Simulation summary

* zinc selenide (ZnSe), nearest-neighbor V_{Zn}–In_{Zn} pair: HSE06 binding energy (In_{Zn}^{•} + V_{Zn}′ -> (In_{Zn}–V_{Zn})^{×}, > 0 is attractive) 0.57 eV, binding energy (In_{Zn}^{•} + V_{Zn}′′ -> (In_{Zn}–V_{Zn})′, > 0 is attractive) 0.85 eV
* diamond cubic Si (Fd-3m), In on Si's site next to interstitial Co: r2SCAN binding energy (In_{Si}′ + Co_{i}^{•} -> (In_{Si}–Co_{i})^{×}, > 0 is attractive) 0.50 eV
* corundum (alumina), nearest-neighbor V_{Al}–Y_{Al} pair: HSE06 (remark: Y_Al–v_Al can rearrange into a lower defect; v_Al can rearrange into a lower defect) binding energy (Fermi energy at mid-gap, > 0 is attractive) 0.70 eV, binding energy (Fermi energy at the conduction band edge, > 0 is attractive) 0.70 eV, binding energy (neutral defects, > 0 is attractive) 0.94 eV
* monoclinic hafnium oxide, nearest-neighbor Zr_{Hf}–S_{O} pair: PBE0 (remark: S_O–Zr_Hf(+6) has rearranged away from the named sites; S_O–Zr_Hf(+6) may not be converged; the host may rearrange around S_O(+6); S_O(+6) may not be converged) binding energy (S_{O}^{••••••} + Zr_{Hf}^{×} -> (S_{O}–Zr_{Hf})^{••••••}, > 0 is attractive) -0.19 eV